First-principles data

At the r²SCAN+rVV10 shifted to the HSE06 gap level, Ba2SiTe4 in P2_1/m shows a long-wavelength index of refraction of 2.59, an electronic dielectric constant of 6.70, a real refractive index (589 nm) of 2.86, a birefringence in the long-wavelength limit of 0.067, a birefringence value (Δn) at λ = 589 nm of 0.078 and an absorption threshold for vertical transitions at α = 1 μm⁻¹ of 1.89 eV.